Compound	Symmetry	Functional	Cell volume per atom [Å3/atom]
Cs2PbHf2O6	I4/mmm	r²SCAN	18.5
tetragonal BaPd$_4$Al$_2$Si$_2$	P4/mmm	r²SCAN	17.3
Ba6Ga10Al2O23(O2)	P1	r²SCAN	15.4
orthorhombic PbMnO$_4$	Pbcn	r2SCAN+U	11.5
Mg5Zn7O12	Pm	r2SCAN+rVV10	11.7
hexagonal Sr$_3$Ca$_2$As$_3$	P6$_3$/mcm	r2SCAN+rVV10	28.9
rhombohedral Al$_3$SiTe$_2$	R3m	r2SCAN+rVV10	25.1
cubic ScCu$_4$Zn	F$\bar{4}$3m	r²SCAN	13.5